Formula & Symmetry & System & Theory & Remark & Result \\
\hline
vanadium(III) oxychloride & Pmmn & 2D sheet, 2L & PBE+D3(BJ) & - & DOS within ~0.2 eV of E_F 0.742 states/eV per atom; electron spin polarization in an energy window around E_F 100 %; maximum atom-resolved spin moment 1.494 Bohr magnetons \\
AgAl4 & R-3m & (10-11) surface, 10.0 Å film & vdW-DF2 & doubtful & DOS within ~0.2 eV of E_F 0.303 states/eV per atom \\
copper titanium oxide (CuTiO2) & R-3m & (11-20)-oriented surface, 8.7 Å thick & rev-vdW-DF2 & - & DOS within ~0.2 eV of E_F 0.523 states/eV per atom \\
Al-Cu compound Al2Cu & C2/m & (100)-oriented surface, 13.4 Å thick & LDA (VWN) & - & DOS within ~0.2 eV of E_F 0.366 states/eV per atom \\
W-Al compound WAl12 & Im-3 & (001)-oriented surface, 11.4 Å thick & GGA-PBE & doubtful & DOS within ~0.2 eV of E_F 0.436 states/eV per atom \\
zirconium vanadium oxide (Zr3VO8) & Immm & (001)-oriented surface, 3.4 Å thick & GGA-PBE & doubtful & DOS within ~0.2 eV of E_F 0.093 states/eV per atom; electron spin polarization in an energy window around E_F 88.52 %; maximum atom-resolved spin moment 0.129 Bohr magnetons \\
strontium silver antimonide (SrAg4Sb2) & R-3m & (10-10)-oriented surface, 6.8 Å thick & GGA-PBEsol & doubtful & DOS within ~0.2 eV of E_F 0.490 states/eV per atom \\
anti-CdI2-type dititanium oxide (10-10) surface & - & 12.9 Å thick & GGA-PBE & - & DOS within ~0.2 eV of E_F 1.029 states/eV per atom \\
Ir-Al compound Ir2Al9 & P21/c & (001)-oriented surface, 8.7 Å thick & RPBE & - & DOS within ~0.2 eV of E_F 0.325 states/eV per atom \\
Os-Pt compound OsPt4 & R-3m & (10-11)-oriented surface, 4.8 Å thick & DFT-LDA & - & DOS within ~0.2 eV of E_F 1.278 states/eV per atom \\
ZrN & P63/mmc & (10-10) surface, 8.2 Å film & optB86b-vdW & - & DOS within ~0.2 eV of E_F 0.383 states/eV per atom \\
WC-type molybdenum monocarbide (11-20) surface & - & 7.3 Å thick & GGA-PBE & - & DOS within ~0.2 eV of E_F 0.471 states/eV per atom \\